DFT results

Co on the Ru site at the Σ3 (112)[1$\bar{1}$0] symmetric tilt grain boundary of CsCl-type RuAl, 1.15 solute atoms per nm²
functional: r2SCAN
remark: not checked against measurements
lowest segregation energy relative to the same kind of site in bulk RuAl (negative if bound): -0.13 eV